Crystal & Space group & Method & Largest linear electro-optic coefficient [pm/V] & Maximum electro-optic figure of merit n³r [pm/V] & Largest n³r divided by the dielectric constant along the field [pm/V] \\
\hline
SrTeSe2 & Pmn21 & r2SCAN and r2SCAN+rVV10 & 39.4 & 1643 & 74.3 \\